At the r2SCAN+rVV10 level, In2SnS (I-42d) (at 600 K) shows a median mean free path of heat-carrying phonons of 36 nm, a median velocity of the phonons responsible for heat conduction of 1.8 km/s and a κ-weighted median phonon relaxation time of 23 ps.